Calculations on a (101̄0)-oriented NiPt₂Co surface (R3̄m, no. 166) (7.7-Å-thick slab) with r2SCAN yield a vacuum work function of 5.00 eV.
Calculations on the (110) surface of SrCu3Ge2 (C2/m) (7.8 Å film) with r2SCAN+D3(BJ)-ATM yield a vacuum work function of 3.44 eV.
Calculations on a (101)-oriented SnSr₄P surface (P4/mmm, no. 123) (4.4-Å-thick slab) with r2SCAN yield a vacuum work function of 2.19 eV.
With PBEsol, we obtain for a (111) slab of Pt₃Co (≈11 Å thick, Co → Fe substitution at the outermost Co sites) a vacuum work function of 5.50 eV.
With OFR2, we obtain for a (010) slab of ZnMg₂Si (around 8 Å in thickness, indices relative to the ordered structure's axes) a vacuum work function of 4.02 eV.
Calculations on a (101)-oriented Mo₄Sc₃ surface (I4/mmm, no. 139) (9.4-Å-thick slab) with PBEsol yield a vacuum work function of 3.71 eV.
Calculations on the (001) surface of Au2Ag3In2 (C2/m) (13.1 Å film) with LDA yield a vacuum work function of 4.41 eV.
Calculations on a (100) slab of Nb₂ZrC₂ (thickness: approx. 10 Å, indexing: ordered cell, substitution: Ge for outermost C) with HSE06 yield a vacuum work function of 4.54 eV.